First-principles data

Crystal & Space group & System & Functional & Remark & Result \\
\hline
Ca2Pd5Cu2In & P4/mbm & dilute Si solute & r²SCAN & it replaces Cu & ΔH_soln (at solute saturation) 0.30 eV; volume difference relative to the pure host 0.6 Å³ per solute atom \\
Pd3B & Pnma & dilute Fe solute & r²SCAN & it replaces Pd & ΔH_soln (at solute saturation) 0.51 eV; volume difference relative to the pure host -2.2 Å³ per solute atom; solute magnetic moment 3.1 Bohr magnetons \\
ε-SnCu3 & Pmmn & isolated S solute atom & r²SCAN & it replaces Sn & ΔH_soln (at solute saturation) 1.64 eV; volume difference relative to the pure host -3.0 Å³ per solute atom \\
Ga4Ir4Sr3 & I-43m & isolated Cu solute atom & r²SCAN & it replaces Ir & ΔH_soln (at solute saturation) -0.14 eV; volume difference relative to the pure host -0.4 Å³ per solute atom \\
α-Ta2C & P-3m1 & dilute Ga solute & r²SCAN & it replaces Ta & ΔH_soln (at solute saturation) 2.46 eV; volume difference relative to the pure host -0.7 Å³ per solute atom \\
Al3V12C8 & P63/mcm & dilute O_C defect & r²SCAN & - & ΔH_soln (at solute saturation) 1.52 eV; volume difference relative to the pure host -0.1 Å³ per solute atom \\
D019 PtCo3 & - & isolated Sn solute atom & r²SCAN & it replaces Pt & ΔH_soln (at solute saturation) 1.46 eV; volume difference relative to the pure host 4.6 Å³ per solute atom \\
ZrSi2 & Cmcm & dilute Ba solute & r²SCAN & it replaces Zr & ΔH_soln (at solute saturation) 4.23 eV; volume difference relative to the pure host 22.9 Å³ per solute atom \\
1T'-MoTe2 & - & isolated Mg solute atom & r2SCAN+rVV10 & it replaces Mo & ΔH_soln (at solute saturation) 2.09 eV; volume difference relative to the pure host 8.7 Å³ per solute atom \\
Sb8Te9 & R-3m & isolated Zr solute atom & r2SCAN+rVV10 & it replaces Sb & ΔH_soln (at solute saturation) 0.89 eV; volume difference relative to the pure host 0.7 Å³ per solute atom \\
beta-WB & Cmcm & dilute O_B defect & r²SCAN & - & ΔH_soln (at solute saturation) 4.02 eV; volume difference relative to the pure host 3.2 Å³ per solute atom \\
Sn3PdSr & I4mm & isolated Si solute atom & r²SCAN & it replaces Sn & ΔH_soln (at solute saturation) 0.23 eV; volume difference relative to the pure host -13.9 Å³ per solute atom \\
MoW & Fd-3m & isolated Sn solute atom & r²SCAN & it replaces W & ΔH_soln (at solute saturation) 1.25 eV; volume difference relative to the pure host 3.6 Å³ per solute atom; strongest impurity–vacancy binding energy (vacancy on a neighbouring site) 0.87 eV \\
rock-salt YAs & Fm-3m & dilute Si solute & r²SCAN & it replaces As & ΔH_soln (at solute saturation) 0.85 eV; volume difference relative to the pure host 0.4 Å³ per solute atom \\